formula & space group & system & method & nearest-neighbour Al–Se distance, charge state +1 [Å] & Al off-site displacement, q = +1 [Å] \\
\hline
zincblende ZnSe & F$\bar{4}$3m & substitutional aluminum impurity at the zinc site & DD-RSH-CAM & 2.39 & 0.01 \\